{"compound": "Si (silicon)", "method": "optB86b-vdW", "total energy with respect to the I-43m structure [meV/atom]": -118.2}
{"compound": "GaAlBN3", "space_group": "Cm, no. 8", "system": "at 8 GPa", "method": "HSE06@PBE", "calculated VBM–CBM gap [eV]": 2.73}
{"compound": "Mn2NiCuSb2", "space_group": "R3m", "system": "+0.8% uniaxial strain along [0001]", "method": "PET-OMat-S (machine-learned potential)", "volume per atom [A^3/atom]": 18.2}
{"compound": "CaZn2NSb", "space_group": "Pmmm, no. 47", "system": "at 4.5 GPa", "method": "PBEsol", "longest Ca–X distance (X = first-shell neighbor) [angstrom]": 2.431, "volumetric strain [%]": -5.045}
{"compound": "B2 NiTi", "method": "PBE", "ΔEf [eV/atom]": -0.35, "experiment": "formation enthalpy = -67.7 kJ/mol (B2, 298.15 K, calorimetry)"}
{"compound": "TaMoS2Se2", "space_group": "P3m1", "system": "at 4.5 GPa", "method": "SCAN", "DOS within ~0.2 eV of EF [states/eV per atom]": 0.429}
{"compound": "CdSnSe2", "space_group": "P4mm, no. 99", "method": "rVV10", "ΔEf [eV/atom]": -0.25}
{"compound": "InGa5Te6", "system": "two-dimensional crystal, -1.2% biaxial strain in its plane", "method": "r²SCAN", "average nearest-neighbor distance [angstrom]": 2.576, "thickness between the outermost atoms [angstrom]": 5.615, "shortest In–neighbor distance in the first coordination shell [angstrom]": 2.594, "longest In–X distance (X = first-shell neighbor) [angstrom]": 2.822}